Compound; Space group; Functional; Result
HgMn4In2Te4O24; P-1; r²SCAN+U; "crystal density 6.05 g/cm³; energy above the convex hull of competing phases 12 meV per atom"
orthorhombic Sc₂Nb₅Ga₃Al₂₀; Cmmm, #65; DFT (r2SCAN); "crystal density 4.47 g/cm³; energy above the convex hull of competing phases 52 meV per atom; cohesive energy (E_coh) 4.42 eV/atom; DOS(E_F) 0.16 per eV per atom"
monoclinic FeTa₃₅N₁₈; Cm, #8; DFT (r2SCAN); "crystal density 15.44 g/cm³; energy above the convex hull of competing phases 30 meV per atom; cohesive energy (E_coh) 7.84 eV/atom; DOS(E_F) 0.31 per eV per atom"
cubic TiV₂W; Fm3̄m, #225; DFT (r2SCAN); "crystal density 9.23 g/cm³; energy above the convex hull of competing phases 24 meV per atom; cohesive energy (E_coh) 5.52 eV/atom; DOS(E_F) 0.93 per eV per atom"